DFT results

| compound | symmetry | theory | mean free-carrier plasma frequency ω_pl [eV] |
|---|---|---|---|
| Ho6Ni2Ga | Immm | r2SCAN, from the Fermi surface | 1.82 |
| Ti3GeC2 MAX phase | - | r2SCAN, from the Fermi surface | 4.29 |
| Pb2AsS | R-3m | r2SCAN+rVV10, from the Fermi surface | 5.12 |
| LiCa2N8 | P4/mmm | r2SCAN, from the Fermi surface | 3.87 |
| InTiS2 | P63/mmc | r2SCAN, from the Fermi surface | 4.34 |
| HgZn3 | Pm-3m | r2SCAN, from the Fermi surface | 11.08 |
| Cs2TlPbF6 | Fm-3m | r2SCAN+rVV10, from the Fermi surface | 2.23 |
| YTe2Se | Cmcm | r2SCAN, from the Fermi surface | 6.64 |
| Ta6Te5 | Cmcm | r2SCAN, from the Fermi surface | 1.23 |
| CaNbO3 | Pnma | r2SCAN+rVV10, from the Fermi surface | 4.05 |
| SbO2 | Fd-3m | r2SCAN+rVV10, from the Fermi surface | 0.48 |
| Ca3GeCl3 | Pm-3m | r2SCAN+rVV10, from the Fermi surface | 2.45 |
| Zn3Sn | Fm-3m | r2SCAN, from the Fermi surface | 11.27 |
| In3S4 | R-3m | r2SCAN, from the Fermi surface | 3.37 |
| Ag2AuGe | Pmm2 | r2SCAN, from the Fermi surface | 6.87 |
| LaTe2S | Cmcm | r2SCAN+rVV10, from the Fermi surface | 2.87 |
| Ta3B2 | P4/mbm | r2SCAN, from the Fermi surface | 4.74 |
| Sr2ZrNbO6 | C2/m | r2SCAN, from the Fermi surface | 3.26 |
| Fe5Ni4Si18 | I4/mmm | r2SCAN, from the Fermi surface | 4.18 |
| AgAuZn2 | P4/mmm | r2SCAN, from the Fermi surface | 9.14 |
| AuGe | Pmma | r2SCAN, from the Fermi surface | 3.50 |
| Tb7HfS12 | Pnnm | r2SCAN+rVV10, from the Fermi surface | 1.54 |
| TiTaN2 | P63/mmc | r2SCAN, from the Fermi surface | 4.28 |
| HoScHg | Pnma | PBEsol, from the Fermi surface | 1.43 |
| Sc3S4 | C2/m | r2SCAN, from the Fermi surface | 3.15 |
| Ba2Nb5V3O11N | Amm2 | r2SCAN, from the Fermi surface | 2.68 |
| IrGe2 | Cmce | r2SCAN+rVV10, from the Fermi surface | 5.06 |
| Hf3ZrN4 | P63/mmc | r2SCAN, from the Fermi surface | 3.95 |
| MgHf3N4 | Pm-3m | r2SCAN, from the Fermi surface | 6.72 |
| Nd2BiO2 | I4/mmm | r2SCAN+rVV10, from the Fermi surface | 4.41 |
| Ca2YCu3O6 | C2/m | r2SCAN, from the Fermi surface | 3.96 |
| Cu5Te4 | P4mm | r2SCAN, from the Fermi surface | 3.95 |